Simulation summary

compound & case & method & remark & result \\
\hline
bare Ru(0001) & reaction Ru(dmbd)(CO)3 → C9H9O3Ru* + H* (by C-H scission; Ru(dmbd)(CO)3 = tricarbonyl(2,3-dimethylbutadiene)ruthenium) at a full inhibitor layer of bis(dimethylamino)dimethylsilane (bound by SiMe2(NMe2)2 → SiC6H17N2* + ½ H2; 1.9 per nm²), 1.57 nm² cell, gas at 10 Pa & transition-state theory on rev-vdW-DF2//r²SCAN+rVV10 & not checked against measurements; an unconfirmed saddle; assumes that the H is carried off; the inhibitors move aside, over an unknown barrier; with estimated vibrations & log10 of the net rate per site in s⁻¹ at 150 °C, ignoring competing reactions -14.4; log10 of the net rate per site in s⁻¹ at 250 °C, ignoring competing reactions -12.2; log10 of the net rate per site in s⁻¹ at 350 °C, ignoring competing reactions -10.6 \\
RuO$_{4}$ on Al-terminated RuAl(100) & - & detailed balance with unit sticking on r²SCAN+rVV10//rev-vdW-DF2 & the same calculation in rev-vdW-DF2 missed its lab check on binding energies; the surface itself rearranges & log10 k$_{des}$(200 °C) in s⁻¹ -69.4; log10 k$_{des}$(300 °C) in s⁻¹ -54.2; log10 k$_{des}$(400 °C) in s⁻¹ -43.5 \\